At the DFT-LDA level, CuAu-I-type GaSb0.5As0.5 shows a volume of 24.9 Å^3/atom.

According to SevenNet-l3i5 (machine-learned potential), the neutral V_Ge defect (next to 1 Ge and 3 Si) in monoclinic Ge2Si (Cm) (30-atom cell, Ge-rich) has an energy of formation of 2.27 eV.

According to optB88-vdW, the Cu_Ni defect in cubic Ni2AgSn intermetallic (Fm-3m) (1 in 16) has an electronic density of states near the Fermi level (within about 0.4 eV) of 0.573 states/eV per atom.

At the HSE06 hybrid DFT level, ZrTiSi2O8 (P-4m2) (remark: doubtful: it includes the strain energy of another functional's geometry) shows a TiSiO4–ZrSiO4 mixing energy (F-43m endmembers as reference) of 5.038 meV atom⁻¹.